Calculated properties

Task: estimate the r2SCAN+rVV10 result for NaCl-type barium telluride.
Answer: DOS effective mass m_d* of the conduction band 0.96 m₀, 300 K effective density of conduction-band states N_C 2.4e+19 per cm³, energy separation to the next conduction band 2.88 eV, effective hole mass 0.64 m₀, valence-band density-of-states effective mass 1.6 m₀ and effective valence band density of states (300 K) 5.1e+19 per cm³

Q: What does r2SCAN+rVV10 give for CsMg4AsP2 (space group P4/mmm)?
A: The DOS effective mass m_d* of the conduction band is 0.36 m₀, the 300 K effective density of conduction-band states N_C is 5.3e+18 per cm³, the energy separation to the next conduction band is 1.15 eV, the effective hole mass is 1.4 m₀, the valence-band density-of-states effective mass is 3.4 m₀ and the effective valence band density of states (300 K) is 1.6e+20 per cm³.

Q: What does r2SCAN+U give for Rb2NaFeO3 (space group Cmme)?
A: The DOS effective mass m_d* of the conduction band is 0.94 m₀, the 300 K effective density of conduction-band states N_C is 2.3e+19 per cm³, the energy distance to the next-lowest conduction band with the same spin orientation is 0.08 eV, the effective hole mass is 28 m₀, the valence-band density-of-states effective mass is 19 m₀ and the effective valence band density of states (300 K) is 2e+21 per cm³.

Task: estimate the r2SCAN+rVV10 result for Ce2(C3H2O6)3·6H2O (space group R32).
Answer: DOS effective mass m_d* of the conduction band 29 m₀, 300 K effective density of conduction-band states N_C 3.9e+21 per cm³, energy distance to the next-lowest conduction band with the same spin orientation 0.03 eV, valence-band density-of-states effective mass 26 m₀, effective valence band density of states (300 K) 3.4e+21 per cm³ and separation of the two highest valence bands in the VBM spin channel 2.89 eV